Simulation summary

When the (001) surface of NiV2S4 (C2/m) (10.4 Å film) is calculated with HSE06, the computed VBM–CBM gap is 0.00 eV.
We ran HSE06 on an In substitutional on Sn (InSn) (next to 3 Se and 3 Te) in Pb4Sn2SeTe5 (P3m1, No. 156) (1/6 substitution) and found that its computed widest DOS gap near the Fermi level EF is 0.308 eV and its highest spin magnetic moment among all atomic sites is 0.195 μ_B.
We ran PBEsol on Cd2ZnS2Te (P3m1, No. 156) and found that its ΔEf is -0.50 eV per atom.
When the (001) surface of TlTaSe3 (Pnma) (22.1 Å film) is calculated with r²SCAN, the computed VBM–CBM gap is 0.56 eV.
When CoPd3Ni4(100) (I4/mmm, No. 139) (7.4 Å thin film) is calculated with SevenNet-l3i5 (machine-learned potential), the surface energy is 1.66 J/m^2.
We ran SevenNet-0 (machine-learned potential) on MgYLuNi9 (R3m, No. 160) and found that its elastic-constant Debye temperature TD is 349.8 K.
We ran HSE06 on a neutral Te vacancy (site 1 of 2) in Y8ZnP3Te4 (R-3m) (32-atom cell, from the pure elements) (remark: doubtful: it includes the strain energy of another functional's geometry) and found that its formation energy is 4.45 eV.
When VMo4Si3(101) (I4/mcm, No. 140) (10.7 Å thin film) is calculated with HSE06, the vacuum work function is 4.32 eV.